Calculated properties

Formula & Space group & Case & Functional & Remark & Result \\
\hline
InGaSTe & R3m, #160 & - & HSE06+D3 & - & computed Eg 1.43 eV \\
RuNi2Al3 & P-3m1, #164 & point defect Ge_Al (next to 6 Ni and 2 Ru), 1 of 18 replaced & HSE06 hybrid DFT & - & substitution energy E_sub 1.14 eV \\
Pd7AlGe2 & I4/mmm & neutral Pd vacancy (11-fold site), 30-atom cell & r²SCAN+D3(BJ) & - & DOS near EF (about ±0.4 eV) 0.301 states/eV per atom \\
Ba4Pd5Rh3Cd4 & Cm, #8 & - & r2SCAN meta-GGA & - & DOS near EF (about ±0.4 eV) 0.546 states/eV per atom; ΔH_mix relative to BaPd2Cd (Pmmn) and BaRh2Cd (Pmmn) 28.76 meV per atom \\
Ti2WCo3Ge3(010) & Amm2, #38 & 15.7 Å slab & r2SCAN meta-GGA & doubtful & E_surf 2.19 J/m² \\
BaPb7Si4O16 & Pm, #6 & - & WC & doubtful: it includes the strain energy of another functional's geometry & ΔH_mix relative to Ba2SiO4 (Pnma) and Pb2SiO4 (Pnma) -5.341 meV per atom \\
Rh5CuAl4 & P4/mmm & (110) surface, 4.2 Å film & r2SCAN meta-GGA & - & DOS near EF (about ±0.2 eV) 0.616 states/eV per atom \\
B2 RhIn & - & point defect Sb_In, 1 of 16 replaced & DFT (PBEsol) & - & substitution energy E_sub 0.73 eV \\